HSE06 gives the (Ca(Ga)–Sc(Ga)) defect complex in wurtzite gallium(III) nitride in P63mc (charge +1, spin 1, about Cs symmetry, nucleus: Ga with 4 N at 1.93 to 1.95 Å, 4.66 Å from the atom with the most spin, mean of 2 alike) (remark: the sign means little, as η is near 1) a ⁶⁹Ga quadrupole coupling constant of 5.11 MHz and an EFG asymmetry parameter η of 0.97.

r2SCAN on HSE06 geometries gives the (Be(Ga)–F(O)) defect complex in β-gallia (charge +1, spin 1/2, on the Ga site with 4 O at a mean 1.84 Å and the O site with 3 Ga at a mean 1.91 Å, about C1 symmetry, nucleus: Ga with 4 O at 1.83 to 1.87 Å, 3.25 Å from the atom with the most spin) a ⁶⁹Ga quadrupole coupling constant of 20.1 MHz and a Voronoi spin population of the atom of -0.003 electrons.